DFT results

amorphous GeSe, reaction Ge-Se + HF → Ge-F + H-Se of one molecule with one Ge-Se bond, at one 2.37 Å bond picked for a low transition state, with the attacked Ge bonded to 2 Se and 2 Ge, and the leaving Se to 2 Ge at an angle of 113° to the bond
functional: r²SCAN+rVV10
remark: a learned potential made the glass; the attacked bond doesn't fully break
zero-point contribution to the energy of reaction (referenced to the isolated molecule and pristine glass): -0.01 eV

Ge(111) with a full layer of H, one on each top Ge atom, etch step I(g) → I (on the site's own Ge), with none of the surface's bonds parted (the first reaction of I• near the Ge-Ge back bond of (*Ge)3GeI), 1.25 nm² cell
functional: r²SCAN+rVV10
remark: its electronic state is in doubt; the product is barely a minimum; without the halogen atom's spin-orbit coupling
zero-point correction to ΔEr, infinitely separated reactants to product: 0.00 eV